Simulation summary

At the r2SCAN+rVV10 level, Sn3BiSe6 (space group P21/m) shows a N(E_F) with SOC of 0.24 per eV per atom.
According to DFT (r2SCAN), GaPt3B (space group P21/m) has a N(E_F) with SOC of 0.24 per eV per atom.